1. aqueous reaction H2O + H16Si10 (SMILES [SiH2]1[SiH]2[SiH2][SiH]3[SiH2][SiH]1[SiH2][SiH]([SiH2]2)[SiH2]3) → H18OSi10 (SMILES O[SiH]1[SiH2][SiH]2[SiH2][SiH]([SiH3])[SiH2][SiH]([SiH2]1)[SiH2]2), 1 molar in pure water, molecules treated as undissociated, explicit solvent omitted: DLPNO-CCSD(T)/CBS//B3LYP-D4 plus ωB97M-V/SMD solvation (remark: checked against only a few measurements) ΔG of reaction (25 °C) -12.3 kJ/mol
2. the aqueous reaction H2O2 + Ge(OH)3(OGeH3) → Ge(OH)3(OOH) + GeH3(OH), undissociated molecules at 1 mol/L in pure water, no explicit solvent: ωB97M-V/C-PCM//B3LYP-D4 (remark: checked against only a few measurements) ΔG of reaction (25 °C) 20.9 kJ/mol
3. aqueous reaction with reactants CH3C(O)OOH and SiH2(OH)(SnH3) and products CH3COOH and SiH2(OH)(OSnH3), 1 molar in pure water, molecules treated as undissociated, explicit solvent omitted: DLPNO-CCSD(T)/CBS//B3LYP-D4 plus ωB97M-V/SMD solvation (remark: checked against only a few measurements) ΔG of reaction (25 °C) -471.2 kJ/mol
4. conversion of Zn(OH)(OIn(OH)2(H2O))(H2O)2 into In(OH)3(H2O) and Zn(OH)2(H2O)2 by reaction with H2O in water, 1 molar in pure water, molecules treated as undissociated, explicit solvent omitted: r²SCAN-D4/SMD//B3LYP-D4 (remark: checked against only a few measurements) ΔG of reaction (25 °C) 64.8 kJ/mol
5. aqueous reaction with reactants HF and SiBr(SiH3)3 and products HBr and SiF(SiH3)3, 1 molar in pure water, molecules treated as undissociated, explicit solvent omitted: LC-ωPBE-D3(BJ)/SMD//B3LYP-D4 (remark: checked against only a few measurements; the continuum hydrates HF too weakly) ΔG of reaction (25 °C) -0.6 kJ/mol
6. aqueous reaction with reactants SiH(NH2)3 and H2O and products Si(OH)(NH2)3 and H2, 1 molar in pure water, molecules treated as undissociated, explicit solvent omitted: PBE0-D3(BJ)/SMD//B3LYP-D4 (remark: checked against only a few measurements) ΔG of reaction (25 °C) -81.5 kJ/mol
7. aqueous reaction H3PO4 + H4O7Si4 (SMILES O[Si]12O[SiH]3O[SiH](O[SiH](O3)O1)O2) → H2O + H5O10PSi4 (SMILES O=P(O)(O)O[Si]12O[SiH]3O[SiH](O[SiH](O3)O1)O2), 1 molar in pure water, molecules treated as undissociated, explicit solvent omitted: r²SCAN-D4/SMD//B3LYP-D4 (remark: checked against only a few measurements) ΔG of reaction (25 °C) 18.6 kJ/mol
8. SiF2(OSiH3)2 + H2SO4 → SiF2(OSiH3)(OS(O)2(OH)) + SiH3(OH) in water, 1 molar in pure water, molecules treated as undissociated, explicit solvent omitted: ωB97M-V/C-PCM//B3LYP-D4 (remark: checked against only a few measurements) ΔG of reaction (25 °C) 41.4 kJ/mol